First-principles data

Within r²SCAN, PbZr2O2 (lead zirconium oxide) (space group #139) is found to have a ρ_calc of 8.58 g/cc, a ΔE vs. competing phases of 106 meV per atom, a cohesive energy E_c of 6.25 eV/atom and a total DOS at the Fermi energy of 0.48 per eV per atom. Ga2Te (gallium telluride) (space group #164) (nonmagnetic calculation) was studied in r2SCAN+rVV10, where its ρ_calc equals 5.45 g/cc, its cohesive energy E_c equals 3.05 eV/atom and its total DOS at the Fermi energy equals 0.143 per eV per atom. PdSnGe (space group P4/nmm) was studied in r²SCAN, where its ρ_calc equals 8.08 g/cc, its ΔE vs. competing phases equals 124 meV per atom, its cohesive energy E_c equals 3.96 eV/atom and its total DOS at the Fermi energy equals 0.36 per eV per atom. Al2Se3 (aluminum selenide) (space group #9) was studied in r²SCAN, where its ρ_calc equals 3.81 g/cc, its ΔE vs. competing phases equals -44 meV per atom and its cohesive energy E_c equals 3.96 eV/atom. In experiments on it, the density is 3.91 g/cm³ (monoclinic). In experiments on Al2Se3 (phase not stated), the cohesive energy is 3.93 eV per atom (heats of formation). CaMnSiO5 (space group C2/c) was studied in r2SCAN+U, where its ρ_calc equals 3.88 g/cc and its ΔE vs. competing phases equals 5 meV per atom. PdPt2Au (space group Pmma) was studied in r²SCAN, where its ρ_calc equals 18.31 g/cc, its ΔE vs. competing phases equals 5 meV per atom, its cohesive energy E_c equals 4.77 eV/atom and its total DOS at the Fermi energy equals 1.08 per eV per atom. Within r²SCAN, Fe2AgGe (iron silver germanide) (space group #147) is found to have a ρ_calc of 8.61 g/cc, a ΔE vs. competing phases of 55 meV per atom, a cohesive energy E_c of 4.02 eV/atom and a total DOS at the Fermi energy of 0.40 per eV per atom. Within r²SCAN, LaZrO2 (lanthanum zirconium oxide) (space group #1) is found to have a ρ_calc of 6.50 g/cc, a ΔE vs. competing phases of 92 meV per atom, a cohesive energy E_c of 6.78 eV/atom and a total DOS at the Fermi energy of 0.16 per eV per atom. Within r2SCAN+U, La2VO5 (lanthanum vanadium oxide) (space group #141) is found to have a ρ_calc of 4.68 g/cc and a ΔE vs. competing phases of 241 meV per atom. Within r²SCAN, YMo2N5 (yttrium molybdenum nitride) (space group #5) is found to have a ρ_calc of 4.47 g/cc and a cohesive energy E_c of 5.68 eV/atom. Cu5MnSc6O13 (copper manganese scandium oxide) (space group #187) was studied in r2SCAN+U, where its ρ_calc equals 4.51 g/cc and its ΔE vs. competing phases equals 21 meV per atom. Within r2SCAN+rVV10, Ag4PtSe3 (silver platinum selenide) (space group #14) is found to have a ρ_calc of 9.13 g/cc, a ΔE vs. competing phases of 55 meV per atom and a cohesive energy E_c of 3.52 eV/atom. BaFeTe3 (barium iron telluride) (space group #2) was studied in r²SCAN, where its ρ_calc equals 5.51 g/cc, its ΔE vs. competing phases equals 59 meV per atom, its cohesive energy E_c equals 3.56 eV/atom and its total DOS at the Fermi energy equals 0.10 per eV per atom. Within r2SCAN+U, Co3AuO6 (cobalt gold oxide) (space group #12) is found to have a ρ_calc of 6.32 g/cc and a ΔE vs. competing phases of 168 meV per atom. BeGa2Te2 (beryllium gallium telluride) (space group #8) was studied in r2SCAN+rVV10, where its ρ_calc equals 5.32 g/cc, its ΔE vs. competing phases equals 31 meV per atom, its cohesive energy E_c equals 3.31 eV/atom and its total DOS at the Fermi energy equals 0.06 per eV per atom. Within r²SCAN, Ba3Tc2O7 (space group I4/mmm) is found to have a ρ_calc of 6.85 g/cc, a ΔE vs. competing phases of -5 meV per atom and a cohesive energy E_c of 5.72 eV/atom.